| compound | space group | method | result |
|---|---|---|---|
| Ag₃PS₄ | Pmn2₁, #31 | r2SCAN+rVV10 | formation enthalpy -0.25 eV per atom |
| Hf₄Ir₃Ni | Amm2, #38 | r²SCAN | crystal density 16.09 g/cc; energy relative to the most stable decomposition products 20 meV/atom; cohesion energy 7.33 eV per atom; density of states at the Fermi energy 0.32 per eV per atom |
| GeReF8 | P4/mbm | r2SCAN+rVV10 | maximum local magnetic moment 1.31 μB; saturation magnetisation μ_0M_s 0.00 T; ferromagnetic stabilization energy relative to the lowest competing magnetic order -69 meV per magnetic atom |
| Na3CaZnFe3O8 | P-4 | r²SCAN | crystal density 3.62 g/cc; energy relative to the most stable decomposition products 52 meV/atom; cohesion energy 4.62 eV per atom |
| CsMo₂O₈Y | P3̄m1, #164 | HSE06 | theoretical E_g 5.57 eV |
| F₄Fe | Fdd2, #43 | r2SCAN+U+rVV10 | magnetization M 0.00 μB per atom |
| Ga₂N₄Sr₃ | Pnna, #52 | HSE06 | magnetization M 0.00 μB per atom |
| Cs2(N3)Br | I4/mmm | r2SCAN+rVV10 | cell volume per atom 27.5 Å^3/atom |